DFT results

compound  symmetry  case  theory  remark  result
ZrGe  Pnma  -  LDA  -  DOS near EF (about ±0.4 eV) 0.332 states/eV per atom
Ag₂In  Cmcm  -  WC  -  DOS near EF (about ±0.4 eV) 0.278 states/eV per atom
Ag₈InSbBi₂  P-4m2  superlattice period 2 + 2  r²SCAN  -  DOS near EF (about ±0.4 eV) 0.307 states/eV per atom
TiNbCo₄  F-43m  superlattice period 1 + 1  HSE06  doubtful  DOS near EF (about ±0.4 eV) 0.668 states/eV per atom; spin polarization ratio near the Fermi energy -3.45 %; largest local magnetic moment (spin contribution) 1.663 μB
SrNiRuSiGe  Imm2  1 + 1 superlattice  GGA-PBEsol  -  DOS near EF (about ±0.4 eV) 0.443 states/eV per atom
Ru2BC  P-6m2  1 + 1 superlattice  MS-PBEl  -  DOS near EF (about ±0.4 eV) 0.334 states/eV per atom
BaPd₂Ga  R-3m  -  optPBE-vdW  -  DOS near EF (about ±0.4 eV) 0.469 states/eV per atom
W₂C  Pbcn  -  HSE06  -  DOS near EF (about ±0.4 eV) 0.375 states/eV per atom
Ti4Mn3Rh  P4/mmm  -  GGA-PBEsol  -  DOS near EF (about ±0.4 eV) 0.859 states/eV per atom
VNi3  Pmmn  -  r²SCAN  -  DOS near EF (about ±0.4 eV) 0.824 states/eV per atom
W₆SnPb  Pm-3  superlattice period 1 + 1  GGA-PBEsol  -  DOS near EF (about ±0.4 eV) 0.537 states/eV per atom; highest zone-center phonon frequency of the computed cell 209.3 1/cm
CaAuBi  P6₃mc  -  GGA-PBEsol  -  DOS near EF (about ±0.4 eV) 0.238 states/eV per atom
Mo₂IrPt₅  Amm2  -  TASK  -  DOS near EF (about ±0.4 eV) 0.793 states/eV per atom
CuAgCd10  P4/mmm  1 + 1 superlattice  LDA  -  DOS near EF (about ±0.4 eV) 0.363 states/eV per atom
Ta₄FeCo  I422  -  MS0  -  DOS near EF (about ±0.4 eV) 0.957 states/eV per atom
Hg4SrAs2  R-3m  -  LAK  -  DOS near EF (about ±0.4 eV) 0.312 states/eV per atom
Y6Ga2CN  P4/mmm  2 + 2 superlattice  MVS  -  DOS near EF (about ±0.4 eV) 0.284 states/eV per atom
Mg₂PdCu₃  R-3m  -  GGA-PBEsol  -  DOS near EF (about ±0.4 eV) 0.332 states/eV per atom
BaCa₂Zn₂CdIn  R-3m  superlattice period 2 + 2  r²SCAN  -  DOS near EF (about ±0.4 eV) 0.604 states/eV per atom
Nb₃TaTiMo₂  R3m  superlattice period 1 + 1  LDA  -  DOS near EF (about ±0.4 eV) 1.102 states/eV per atom
IrRuO₄  P2₁/c  superlattice period 1 + 1  GGA-PBEsol  -  DOS near EF (about ±0.4 eV) 0.558 states/eV per atom
TaCoNiAl  F-43m  superlattice period 1 + 1  LDA  -  DOS near EF (about ±0.4 eV) 0.865 states/eV per atom; Voigt–Reuss–Hill shear modulus 51.15 GPa; Young's modulus (Voigt–Reuss–Hill average) 142.9 GPa; highest zone-center phonon frequency of the computed cell 316.9 1/cm; Hill-averaged Poisson ratio 0.397; longitudinal sound velocity vl (polycrystalline) 5.274 km/s
TaNiPt  Amm2  superlattice period 1 + 1  MS2  -  DOS near EF (about ±0.4 eV) 0.458 states/eV per atom
Ba₂Cu₂AsSb  Pmma  -  r²SCAN  -  DOS near EF (about ±0.4 eV) 0.146 states/eV per atom
Y3Sc3Zn2N2  R-3m  1 + 1 superlattice  LDA  -  DOS near EF (about ±0.4 eV) 0.849 states/eV per atom
MgY₃Al₂  P4/mmm  -  WC  -  DOS near EF (about ±0.4 eV) 0.636 states/eV per atom
Hg₂BiSbAs₂  Pm  superlattice period 1 + 1  OFR2  -  DOS near EF (about ±0.4 eV) 0.296 states/eV per atom
Hf₄InGaC₂  R-3m  superlattice period 1 + 1  rMS-RPBEl  -  DOS near EF (about ±0.4 eV) 0.282 states/eV per atom
V₂FeRu  P4/mmm  superlattice period 1 + 1  LDA  -  DOS near EF (about ±0.4 eV) 1.345 states/eV per atom; spin polarization ratio near the Fermi energy 32.65 %; largest local magnetic moment (spin contribution) 1.246 μB
K2FeRuO6  Fm-3m  1 + 1 superlattice  BLYP  -  DOS near EF (about ±0.4 eV) 0.465 states/eV per atom; spin polarization ratio near the Fermi energy -1.61 %; largest local magnetic moment (spin contribution) 3.339 μB
Y₄Zn₂MgAl  P4/mmm  superlattice period 1 + 1  r²SCAN  -  DOS near EF (about ±0.4 eV) 0.686 states/eV per atom
3R-NbSe₂  -  -  r²SCAN+D3(BJ)  -  DOS near EF (about ±0.4 eV) 0.712 states/eV per atom; Voigt–Reuss–Hill shear modulus 27.20 GPa; Young's modulus (Voigt–Reuss–Hill average) 68.32 GPa; C11 155.2 GPa; C12 51.72 GPa; C13 9.89 GPa